Simulation summary

| Crystal | System | Theory | Remark | Reverse activation barrier from the separately adsorbed products [eV] |
|---|---|---|---|---|
| elementary step Si3H8(ads) → SiH3SiHSiH3(ads) + H(ads) on NiSi(111) terminated by both Ni and Si, at a 1-dimethylamino-2-propoxide precoverage of 1.9 nm⁻² | 1.54 nm² cell, dmap: 1-dimethylamino-2-propoxide | optB88-vdW//rev-vdW-DF2 | the same calculation in rev-vdW-DF2 missed its lab check on clean surfaces' barriers; the layer rearranges into a lower form than its reference; the layer has a lower arrangement that the search missed | 1.08 |
| N2O* decomposition to NO* and N* on the (111) face of iridium carrying 3.1 acetylacetonate groups per square nanometer | 1.61 nm² cell, acac: acetylacetonate | optB88-vdW//rev-vdW-DF2 | the same calculation in rev-vdW-DF2 missed its lab check on clean surfaces' barriers; the layer rearranges into a lower form than its reference; the layer has a lower arrangement that the search missed; the barrier may be far too high, as the path may not begin at the reactant's lowest pose; the search may have missed a lower arrangement of the layer | 1.52 |
| bond-breaking step HCOOH* → CHOH* + oxygen adatom on ruthenium (10-15) with a preadsorbed C2H5 density of 5.9 nm⁻² | 1.35 nm² cell | optB88-vdW//rev-vdW-DF2 | the same calculation in rev-vdW-DF2 missed its lab check on clean surfaces' barriers; the layer rearranges into a higher form than its reference, and a lower one may exist; the layer rearranges into a lower form than its reference; the layer has a lower arrangement that the search missed; the search may have missed a lower arrangement of the layer | 1.66 |
| the reaction CH3CH2I* → CH2CH2I* + H* on Mo(110) precovered with 5.3 Br per nm² | 1.12 nm² cell | RPBE//rev-vdW-DF2 | the layer rearranges into a higher form than its reference, and a lower one may exist; an adsorbed state may be short-lived; the saddle is mainly another motion than the bond's breaking; further bonds break past the saddle; the top lies below the separated reactants or products | -0.17 |